DFT results

r2SCAN+U run on SrW2O6 (C2/m, monoclinic), (021) face, O termination above O and W finished: μ_loc (topmost W atoms) = 0.35 μB
DFT (r2SCAN) run on MnFeAl4 (P4/mmm, tetragonal), (101) face, 2 Al termination above MnFe finished: μ_loc (topmost Mn atoms) = 3.64 μB